Simulation summary

| formula | symmetry | case | functional | result |
|---|---|---|---|---|
| tetragonal NiPt3Zn4 | I4/mmm, No. 139 | (213) slab, no spin | DFT (r2SCAN) | surface formation energy 1.69 J/m2 |
| orthorhombic Ag2Ba3O2 | Pnma, No. 62 | - | r²SCAN+rVV10 | net magnetization 0.00 Bohr magnetons per atom |
| triclinic Ba2N9Zr6 | P-1, No. 2 | - | DFT (r2SCAN) | calculated density 6.11 g/cm³; energy above the lowest-energy combination of other phases -13 meV atom⁻¹; cohesive energy per atom 6.49 eV atom⁻¹; N(EF) 0.17 per eV per atom |
| Pt3Sn | I4/mmm | (101) surface | DFT (r2SCAN) | surface formation energy 1.35 J/m2 |